| crystal | system | method | remark | adsorption energy before reaction (negative if bound) [eV] | reaction energy (from the separated reactants to the product) [eV] |
|---|---|---|---|---|---|
| hydroxylated (0001) surface of α-quartz SiO2 with 9.7 geminal Si-OH groups per nm² | etch step (*O)2SiF2 + FNO(g) → (*O)SiF3 + *ONO (FNO breaking the Si-O back bond), 1.44 nm² surface cell | HSE06-D3(BJ)//r2SCAN+rVV10 with a ωB97M-V cluster correction | not checked against measurements | -0.32 | 0.56 |
| mono-H-terminated Si(100)-(2×1) (one H bonded to each dimer atom) | etch step (*Si)2(*SiH)SiH + H2(g) → (*Si)2SiH2 + *SiH2 (H2 breaking the Si-Si dimer bond), 1.18 nm² surface cell | ωB97M-V//r2SCAN+rVV10 | not checked against measurements | -0.06 | -0.33 |